DFT results

| crystal | symmetry | case | theory | remark | result |
|---|---|---|---|---|---|
| beta-silver aluminium oxide | - | under biaxial strain of -1% in the (001) plane | PET-MAD-S 1.6+D3(BJ) (machine-learned potential) | - | strain-induced change in total energy 0.883 meV/atom; average in-plane stress (σxx + σyy)/2 (tensile > 0) -1.015 GPa |
| AgZnTe2 | Aem2, orthorhombic | - | PBEsol | - | E_form -0.1 eV/atom |
| Zr5SnSi2 | I4/mcm, tetragonal | - | PET-OMat-S (machine-learned potential) | - | elastic stiffness c44 54.20 GPa; ν_VRH 0.273; longitudinal sound velocity vl (polycrystalline) 5.381 km s⁻¹; isotropic aggregate VS 3.007 km s⁻¹; Debye characteristic temperature from elastic data 364.4 K |
| COS (carbonyl sulphide) | R3m, rhombohedral | - | QSGW | - | calculated E_gap 9.4 eV |
| Ba2TiRuO6 | P4/mmm, tetragonal | P4/mmm chemical order, 67% hetero-pairs | r²SCAN | doubtful | relative energy vs. Fm-3m ordering 25.91 meV/atom |
| NpNi2Ge2 | P4/mmm, tetragonal | +0.5% strain applied along the [001] axis | SevenNet-l3i5 (machine-learned potential) | - | V/N 16 Å³ per atom |
| Mo3RuIrPt | Amm2, orthorhombic | +1.2% strain applied along the [001] axis | r²SCAN | - | V/N 15 Å³ per atom |
| W4Se5Te3 | P3m1 | - | r2SCAN+D3(BJ) | doubtful: the gap is so narrow that the bands may be crossed or inverted | calculated E_gap 0.1 eV |